Simulation summary

According to rev-vdW-DF2, Ni(CH₂CHCH₂)₂* → Ni(CH₂CHCH₂)(CH₂CCH₂)* + H* on the Ni-terminated (100) surface of δ-Ni₂Si (b < a < c setting) with 8.6 SiCl/nm² preadsorbed (supercell area of 1.05 nm²) (remark: the layer has a lower arrangement that the search missed; the surface itself rearranges; the layer rearranges into a higher form than its reference, and a lower one may exist; the barrier may be too low, as DFT didn't follow the whole path) has a length of the breaking C-H bond in the transition state of 1.54 Å, a ν‡ (magnitude of the imaginary frequency, fixed slab) of 228 cm^-1 and a zero-point energy correction to the forward activation energy of -0.15 eV. At the rev-vdW-DF2 level, the reaction Ni(tmeda)Cl2* → Ni(CH3N(CH3)CH2CHN(CH3)CH3)Cl2* + H* on Al-terminated NiAl(100) (tmeda: tetramethylethylenediamine) (remark: the barrier may be far too high, as the path may not begin at the reactant's lowest pose; it probably has a faster way to split) shows a length of the breaking C-H bond in the transition state of 2.12 Å, a ν‡ (magnitude of the imaginary frequency, fixed slab) of 77 cm^-1, a net Bader charge of the adsorbate at the transition state of -2.46 e and a zero-point energy correction to the forward activation energy of -0.24 eV. According to rev-vdW-DF2, the reaction Ni(CH2CHCH2)(Cp)* → Ni(cyclo[CCHCHCHCH])(CH2CHCH2)* + H* on Ni/Si-terminated NiSi(111) precovered with 4.3 I per nm² (1.16 nm² cell) (remark: the barrier may be too high, as the path starts above the reactants' lowest state; the layer rearranges into a higher form than its reference, and a lower one may exist) has a length of the breaking C-H bond in the transition state of 1.52 Å, a ν‡ (magnitude of the imaginary frequency, fixed slab) of 971 cm^-1, a net Bader charge of the adsorbate at the transition state of -0.27 e and a zero-point energy correction to the forward activation energy of -0.21 eV. According to rev-vdW-DF2, the reaction CH4* → CH3* + H* on Si-terminated Mo3Si(110) precovered with 7.4 CH3 per nm² (1.35 nm² cell) (remark: the layer has a lower arrangement that the search missed; the barrier may be too high, as the path starts above the reactants' lowest state; the layer rearranges into a higher form than its reference, and a lower one may exist) has a length of the breaking C-H bond in the transition state of 1.61 Å, a ν‡ (magnitude of the imaginary frequency, fixed slab) of 619 cm^-1, a net Bader charge of the adsorbate at the transition state of -0.51 e and a zero-point energy correction to the forward activation energy of -0.08 eV. At the rev-vdW-DF2 level, the dissociation of adsorbed (CH₃)₂NNH₂ to adsorbed CH₃N(CH₂)NH₂ and H on Rh(111) with 1.9 preadsorbed acetylacetonate ligands per nm² (1.57 nm² cell, acac: acetylacetonate) (remark: the barrier may be too high, as the path starts above the reactants' lowest state) shows a length of the breaking C-H bond in the transition state of 1.57 Å, a ν‡ (magnitude of the imaginary frequency, fixed slab) of 889 cm^-1, a net Bader charge of the adsorbate at the transition state of 0.35 e and a zero-point energy correction to the forward activation energy of -0.19 eV. According to rev-vdW-DF2, the decomposition of surface-bound CH₃CH₂CH₃ to surface-bound CH₃CH₂CH₂ and H on Si-terminated ZrSi₂(021) (c < a < b) (remark: the barrier may be too low, as DFT didn't follow the whole path) has a length of the breaking C-H bond in the transition state of 1.75 Å, a ν‡ (magnitude of the imaginary frequency, fixed slab) of 341 cm^-1, a net Bader charge of the adsorbate at the transition state of -0.77 e and a zero-point energy correction to the forward activation energy of -0.15 eV. At the rev-vdW-DF2 level, CH₃CCH₂* → CH₂CCH₂* + H* on Al/Cu-terminated η2-CuAl(001) (axes b < c < a) shows a length of the breaking C-H bond in the transition state of 1.59 Å, a ν‡ (magnitude of the imaginary frequency, fixed slab) of 1076 cm^-1, a net Bader charge of the adsorbate at the transition state of -1.50 e and a zero-point energy correction to the forward activation energy of -0.16 eV. At the rev-vdW-DF2 level, the reaction Ir(EtCp)(chd)* + O* → Ir(cyclo[C(CHCH3)CHCHCHCH])(chd)* + OH* on Ir(111) precovered with 5.0 O per nm² (1.61 nm² cell, chd: 1,3-cyclohexadiene) shows a length of the breaking C-H bond in the transition state of 1.43 Å, a H···O distance in the TS geometry (bond making) of 1.17 Å, a ν‡ (magnitude of the imaginary frequency, fixed slab) of 1148 cm^-1, a net Bader charge of the adsorbate at the transition state of -0.08 e and a zero-point energy correction to the forward activation energy of -0.19 eV. According to rev-vdW-DF2, the reaction cod* → cyclo[CH2CH2CHCHCH2CHCHCH]* + H* on Al/Cu-terminated θ-CuAl2(101) (cod: 1,5-cyclooctadiene) has a length of the breaking C-H bond in the transition state of 1.70 Å, a ν‡ (magnitude of the imaginary frequency, fixed slab) of 653 cm^-1, a net Bader charge of the adsorbate at the transition state of -0.61 e and a zero-point energy correction to the forward activation energy of -0.21 eV. According to rev-vdW-DF2, the reaction CoCp(CO)2* → Co(cyclo[CCHCHCHCH])(CO)2* + H* on Co/Si-terminated CoSi(100) precovered with 6.4 Cl per nm² (supercell area of 1.56 nm²) has a length of the breaking C-H bond in the transition state of 1.58 Å, a ν‡ (magnitude of the imaginary frequency, fixed slab) of 594 cm^-1, a net Bader charge of the adsorbate at the transition state of -0.27 e and a zero-point energy correction to the forward activation energy of -0.17 eV. According to rev-vdW-DF2, the reaction Ni(EtCp)2* → Ni(cyclo[C(CHCH3)CHCHCHCH])(EtCp)* + H* on Al-terminated Ni2Al3(10-11) has a length of the breaking C-H bond in the transition state of 1.73 Å, a ν‡ (magnitude of the imaginary frequency, fixed slab) of 680 cm^-1, a net Bader charge of the adsorbate at the transition state of -1.42 e and a zero-point energy correction to the forward activation energy of -0.17 eV. At the rev-vdW-DF2 level, HCOOH* → COOH* + H* on Ru(101̄5) with 1.2 chd per nm² (1.69 nm² cell, chd: 1,3-cyclohexadiene) (remark: the saddle is mainly another motion than the bond's breaking) shows a length of the breaking C-H bond in the transition state of 1.16 Å, a ν‡ (magnitude of the imaginary frequency, fixed slab) of 149 cm^-1, a net Bader charge of the adsorbate at the transition state of -0.49 e and a zero-point energy correction to the forward activation energy of -0.05 eV. At the rev-vdW-DF2 level, Ti(CH₃)Cl₃* dissociation to Ti(CH₂)Cl₃* + H* on the (110) face of Al-terminated Al₃Ti carrying 7.1 CH₃ per nm² (supercell area of 1.4 nm²) (remark: the layer has a lower arrangement that the search missed; the layer rearranges into a higher form than its reference, and a lower one may exist; the search may have missed a lower arrangement of the layer; the layer is metastable; a lower path may have been missed) shows a length of the breaking C-H bond in the transition state of 1.57 Å, a ν‡ (magnitude of the imaginary frequency, fixed slab) of 906 cm^-1 and a zero-point energy correction to the forward activation energy of -0.18 eV. At the rev-vdW-DF2 level, the step in which adsorbed cyclo[CH₂CH₂CH₂CHCH] gives up H to the Si/Ti-terminated TiSi₂(131) surface of the C54 phase (axes a < b < c), leaving cyclo[CH₂CH₂CHCHCH]* shows a length of the breaking C-H bond in the transition state of 1.59 Å, a ν‡ (magnitude of the imaginary frequency, fixed slab) of 854 cm^-1, a net Bader charge of the adsorbate at the transition state of -1.06 e and a zero-point energy correction to the forward activation energy of -0.16 eV. According to rev-vdW-DF2, CH₃CH(CH₃)OH(ads) → CH₃CH(CH₂)OH(ads) + H(ads) on Mo(110) at a CH₂CHCH₂ precoverage of 2.7 nm⁻² (supercell area of 1.12 nm²) has a length of the breaking C-H bond in the transition state of 1.51 Å, a ν‡ (magnitude of the imaginary frequency, fixed slab) of 1012 cm^-1, a net Bader charge of the adsorbate at the transition state of -0.42 e and a zero-point energy correction to the forward activation energy of -0.17 eV. According to rev-vdW-DF2, the reaction (MeCp)* → cyclo[C(CH3)CHCCHCH]* + H* on Al-terminated D023-ZrAl3(110) has a length of the breaking C-H bond in the transition state of 1.68 Å, a ν‡ (magnitude of the imaginary frequency, fixed slab) of 963 cm^-1, a net Bader charge of the adsorbate at the transition state of -1.89 e and a zero-point energy correction to the forward activation energy of -0.21 eV. According to rev-vdW-DF2, the elementary step CCHCH₂CHC* + O* → CCHCHCHC* + OH* on Pt(111) has a length of the breaking C-H bond in the transition state of 1.21 Å, a H···O distance in the TS geometry (bond making) of 1.50 Å, a ν‡ (magnitude of the imaginary frequency, fixed slab) of 528 cm^-1, a net Bader charge of the adsorbate at the transition state of -0.76 e and a zero-point energy correction to the forward activation energy of -0.12 eV. At the rev-vdW-DF2 level, the reaction Sc(Me-amd)3* → Sc(CH3NC(CH3)NCH2)(Me-amd)2* + H* on Sc/Si-terminated ScSi(010) (axes c < a < b) (Me-amd: N,N'-dimethylacetamidinate) shows a length of the breaking C-H bond in the transition state of 1.72 Å, a ν‡ (magnitude of the imaginary frequency, fixed slab) of 911 cm^-1, a net Bader charge of the adsorbate at the transition state of -1.18 e and a zero-point energy correction to the forward activation energy of -0.23 eV. According to rev-vdW-DF2, the reaction Mo((CH3)3CN)2(N(CH3)2)2* → Mo(CH3C(CH2)(CH3)N)((CH3)3CN)(N(CH3)2)2* + H* on Si-terminated tetragonal MoSi2(112) precovered with 4.8 Cl per nm² (supercell area of 1.65 nm²) (remark: the surface itself rearranges; the layer rearranges into a higher form than its reference, and a lower one may exist) has a length of the breaking C-H bond in the transition state of 1.64 Å, a ν‡ (magnitude of the imaginary frequency, fixed slab) of 870 cm^-1, a net Bader charge of the adsorbate at the transition state of -0.67 e and a zero-point energy correction to the forward activation energy of -0.22 eV. At the rev-vdW-DF2 level, the reaction CH3N(C)CH2CHCH2* → CH3N(C)CH2CCH2* + H* on Ni(111) shows a length of the breaking C-H bond in the transition state of 1.66 Å, a ν‡ (magnitude of the imaginary frequency, fixed slab) of 862 cm^-1, a net Bader charge of the adsorbate at the transition state of -0.60 e and a zero-point energy correction to the forward activation energy of -0.18 eV.